{"compound": "sapphire (Al₂O₃)", "system": "La replacing Al (La(Al)), charge +1, spin 1/2, about C1 symmetry, nucleus: Al with 6 O at 1.78 to 2.22 Å, 2.22 Å from the atom with the most spin", "method": "HSE06", "remark": "the isotropic part lacks core polarization", "smallest-magnitude principal value of the ²⁷Al hyperfine tensor [MHz]": -20.0, "principal ²⁷Al hyperfine coupling of second-largest magnitude [MHz]": -20.8, "largest-magnitude principal component of A(²⁷Al) [MHz]": -21.5}
{"compound": "5-layer stack of WSe2 in AbA CaC AcA CaC AcA stacking", "system": "sites lettered from the bottom, anions in capitals", "method": "LDA", "remark": "not checked against measurements; the LDA lacks long-range dispersion", "per-interface interlayer cohesive energy [meV/Å^2]": 13.17}
{"compound": "aqueous cleavage of the Si-N bond of Si(NHSiH3)2(OH)-NHSiH3 (a cluster model of silicon nitride) by water (helped by NH4⁺)", "system": "3 further explicit waters, etchant at 1 mol/L, associative path", "method": "ωB97M-V/SMD//B3LYP-D4", "remark": "this method missed its lab check; the change with temperature is unreliable; ωB97M-V's Si-N barriers are far below those from measured etch rates", "Gibbs energy of activation at 80 °C taken as the largest increase from the reactants or any preceding minimum [kJ/mol]": 95.6, "log10 of the pseudo-first-order Eyring rate constant per bond in s⁻¹ at 80 °C and 1 mol/L etchant": -1.3}
{"compound": "H-covered Si₀.₅Ge₀.₅(001)-2×1, coherently strained to Si (−2.0% in-plane strain)", "system": "reaction PH3(g) + H* → PH2* + H2(g) (exchange with a surface group; the two bonds swap partners) at a surface Si atom, 2.36 nm² cell", "method": "transition-state theory on ωB97M-V//r2SCAN+rVV10", "remark": "not checked against measurements; one random arrangement of the alloy", "log10 of the gas-surface reaction rate in s⁻¹ per free site at a reactant gas pressure of 1 Torr and 400 °C": -14.3, "log10 of the gas-surface reaction rate in s⁻¹ per free site at a reactant gas pressure of 1 Torr and 600 °C": -10.3, "log10 of the gas-surface reaction rate in s⁻¹ per free site at a reactant gas pressure of 1 Torr and 800 °C": -7.7, "log10 of the gas-surface reaction rate in s⁻¹ per free site at a reactant gas pressure of 1 Torr and 1000 °C": -5.9, "log k (base 10, s⁻¹) referenced to the adsorbed state, T = 400 °C": -6.8, "log k (base 10, s⁻¹) referenced to the adsorbed state, T = 600 °C": -2.6}
{"compound": "the aqueous equilibrium [Co(H2O)6]²⁺ + C5H8NO2⁻ ⇌ [Co(C5H8NO2)(H2O)4]⁺ + 2 H2O", "system": "ligand, in any protonation state: L-prolinate", "method": "r2SCAN-D4/SMD//B3LYP-D4 with 12 explicit outer waters", "remark": "the same calculation in ωB97M-V/SMD missed its lab check; the method's mean absolute error on like measurements is 1.9 log units", "log K for binding at 25 °C": 9.2}
{"compound": "reactant complex of the gas-phase abstraction Ni(dmap)2 + H → Ni(CH3N(CH3)CH2C(CH3)O)(dmap) + H2", "system": "doublet; dmap: 1-dimethylamino-2-propoxide", "method": "ωB97X-D3(BJ)", "ΔS with respect to the free reactants at 298 K and 1 bar [J/(mol K)]": -85.6, "d(Ni–H) of the additional bond between the reactants [Å]": 1.44, "Mayer bond index of the additional Ni–H bond joining the two reactants": 0.91, "net Hirshfeld charge on the first reactant moiety [e]": 0.04, "net spin population on the first reactant fragment": 0.96}
{"compound": "gas-phase dissociative electron attachment e⁻ + PH2(OMe) → PH2 + OCH3⁻", "method": "CCSD(T)//ωB97X-D3(BJ)", "remark": "not checked against measurements", "thermodynamic threshold energy at 0 K [eV]": 1.84}
{"compound": "67° (1 -2 0)/(-1 -4 2) asymmetric grain boundary in MnP-type RhSi", "method": "RPBE", "remark": "not checked against measurements", "grain boundary formation energy [J/m2]": 0.88}
{"compound": "HfO₂(-111) (monoclinic, clean surface)", "system": "Cl atom (bonded to O of the surface) of reacted Cl2 (split into Cl (on O) and Cl (on Hf)), coverage 0.76 per nm²", "method": "PBEsol ΔSCF on r2SCAN+rVV10 geometries", "remark": "not checked against measurements; other products may be lower; less sure, as electrons probably drifted into a level that the hole pulls down", "BE(Cl 2p3/2) − BE(Cl 2p3/2, Cl bonded to Cl in Cl₂ gas) [eV]": -2.04}
{"compound": "a-HfO₂ on monolayer WS₂", "system": "model's only Hf atom bonded to five O and one S in the amorphous HfO2 in a stack", "method": "PBEsol on HSE06+D3(BJ) geometries", "remark": "atoms' shifts narrowly missed their lab check; one small model of the interface; the frozen core made Hf's shifts 21% too large in test molecules", "initial-state ΔEB(Hf 4f) relative to the mean EB inside amorphous HfO₂ [eV]": -0.13}
{"compound": "Mg at the coincidence-site-lattice (CSL) interface of Cu(111) and trigonal Ta₂N(0001) with Ta termination", "system": "one solute atom per 0.72 nm², matched at 13:9 surface cells, rotated by 13.9°, Ta2N strained by -1.2% and -1.2%", "method": "RPBE", "remark": "not checked against measurements; an idealized interface, with no sites tried inside the Ta2N", "segregation energy at the most stable site, relative to a substitutional site in bulk Cu (negative = favorable segregation) [eV]": -0.18}
{"compound": "Nb₂N", "space_group": "P-31m", "system": "Mo diffusing by the vacancy mechanism, on Nb's site, paired with a vacancy of Nb, rich limits set by the pure elements or spontaneous vacancies, ignoring other compounds", "method": "r2SCAN", "remark": "this method missed its lab check; a lower path may be missing; diffusion in real samples may be far faster", "diffusion activation energy at the equilibrium vacancy concentration under Nb-rich conditions [eV]": 5.97, "diffusion activation energy at the equilibrium vacancy concentration under N-rich conditions [eV]": 4.39}
{"compound": "a-InGaZnO₄ (low density, 5.24 g/cc)", "system": "Zn atom (bonded to 4 O; 2.74 Å from the defect) at an O vacancy holding two H (charge 0; as two H on metals; the missing O was bonded to 1 In, 1 Ga and 1 Zn; nearest metals Ga at 1.7 Å, Zn at 1.8 Å, In at 2.7 Å, Zn at 2.8 Å and In at 3.5 Å)", "method": "LAK on r2SCAN geometries", "remark": "such values missed their lab check; a learned potential made the glass", "⁶⁷Zn C_Q [MHz]": 30.8}
{"compound": "the gas-phase dissociation FeBr(CO)⁺ → FeBr + CO⁺", "method": "ωB97M-V//ωB97X-D3(BJ)", "remark": "not checked against measurements; a ground state's spin is unsure", "ΔE of dissociation at 0 K [eV]": 7.80}
{"compound": "amorphous SiCN:H dielectric whose H atomic fraction is 21% (represented by Si₄₆N₃₂C₂₆H₂₈)", "system": "one Kr atom, at one cell's lowest site, centred 2.08 Å from the nearest atom of the undisturbed glass, closest contact Kr to H 2.63 Å", "method": "r2SCAN on r2SCAN+rVV10 geometries", "remark": "not checked against measurements; the glass is a bond-switching model; bonds of the glass change", "energy of solution from the gas phase (negative if energetically favourable) [eV]": 0.18}
{"compound": "CH₃CH₂CHC adsorbed on the NiSi (010) facet terminated by nickel and silicon (b axis shortest, c axis longest)", "method": "RPBE//rev-vdW-DF2", "remark": "the same calculation in rev-vdW-DF2 missed its lab check", "formation energy w.r.t. CH₄(g) + H₂(g) [eV]": 3.99}